Computed values

DFT (PBE) run on L12 Ni₃Pd in Pm3̄m finished: formation energy per atom = 0.03 eV per atom
DFT (PBEsol) run on Mn₃ZnC in Pm3̄m finished: formation energy per atom = -0.05 eV per atom
r2SCAN meta-GGA run on CaLaTi₂O₆ in Fm3̄m (remark: doubtful: it includes the strain energy of another functional's geometry) finished: formation energy per atom = -3.49 eV per atom
DFT (PBE) run on Pb2Zr2N3F3 in Pmmm finished: formation energy per atom = -1.48 eV per atom
DFT (PBE) run on MnCd in Pm3̄m (remark: not the ground state) finished: formation energy per atom = 0.32 eV per atom
WC run on LaAg₂ in P6/mmm finished: formation energy per atom = -0.28 eV per atom
DFT (PBEsol) run on CdI2-type ferrous chloride, started as C2/m (remark: doubtful: it includes the strain energy of another functional's geometry) finished: formation energy per atom = -0.75 eV per atom; vs measured: FeCl2 (R-3m): formation enthalpy = -341.79 kJ/mol (298.15 K)
SevenNet-l3i5 (machine-learned potential) run on YSc2N3 in Immm finished: formation energy per atom = -1.83 eV per atom
SevenNet-0 (machine-learned potential) run on Sc₂Ga₂P₂SbAs in Pmm2 (remark: doubtful: it relaxed to a cell whose proportions differ from the given one's by over 8%) finished: formation energy per atom = -0.54 eV per atom
DFT-LDA run on Ca₂BiNbO₆ in Pmm2 (remark: doubtful: it includes the strain energy of another functional's geometry) finished: formation energy per atom = -2.62 eV per atom
DFT-LDA run on Mg₂Zn₃S₅ in R3m finished: formation energy per atom = -1.12 eV per atom
r2SCAN meta-GGA run on Pt₂Ni₆GeSi₃ in Pm (remark: doubtful: it includes the strain energy of another functional's geometry) finished: formation energy per atom = -0.47 eV per atom
PET-OMat-S (machine-learned potential) run on Pb3Si3N8 in C2 finished: formation energy per atom = 0.10 eV per atom
PET-OMat-S (machine-learned potential) run on ZrNbAg₂ in Amm2 finished: formation energy per atom = 0.13 eV per atom
PET-OMat-S+D3(BJ) (machine-learned potential) run on HfSi₅N₈ in Pm finished: formation energy per atom = -1.21 eV per atom
MACE-MPA-0 (machine-learned potential) run on Cu₆MgO₄ in P6₃mc finished: formation energy per atom = -0.51 eV per atom